First-principles data

[GGA-PBEsol] (001)-oriented Y2GeAs surface (space group #63), d_slab = 7.9 Å: surface formation energy = 1.33 J/m2
[GGA-PBEsol] (001)-oriented CaTiF6 surface (space group #225), d_slab = 8.2 Å: surface formation energy = 0.25 J/m2
[GGA-PBEsol] (110)-oriented vacancy-ordered double perovskite Rb2PdBr6 surface (space group #225), d_slab = 7.3 Å: surface formation energy = 0.11 J/m2
[r²SCAN] (110)-oriented KSrRhH6 surface (space group #216), d_slab = 5.4 Å: surface formation energy = 0.40 J/m2
[GGA-PBEsol] (100)-oriented tetragonal zircon BiVO4 surface, d_slab = 7.3 Å: surface formation energy = 0.33 J/m2
[TM] (10-10)-oriented Mg5Cu surface (space group #189), d_slab = 9.2 Å (remark: doubtful: it includes the strain energy of another functional's geometry): surface formation energy = 1.03 J/m2
[HSE] (100)-oriented TiAl3N4 surface (space group #139), d_slab = 4.1 Å (remark: doubtful: it includes the strain energy of another functional's geometry): surface formation energy = 1.47 J/m2
[GGA-PBEsol] (11-20)-oriented PdNi3GeSi surface (space group #156), d_slab = 7.9 Å: surface formation energy = 1.64 J/m2
[rigid-ion Morse (force field)] (001)-oriented GdCrO3 surface (space group #62), d_slab = 10.5 Å (remark: not the ground state): surface formation energy = 1.93 J/m2
[GGA-PBEsol] (11-20)-oriented Pt2ZnGe2 surface (space group #164), d_slab = 8.6 Å: surface formation energy = 0.88 J/m2
[GGA-PBEsol] (110)-oriented FePdAl2 surface (space group #123), d_slab = 6.2 Å: surface formation energy = 2.10 J/m2
[GGA-PBEsol] (001)-oriented HfO2 surface (space group #12), d_slab = 8.1 Å: surface formation energy = 1.44 J/m2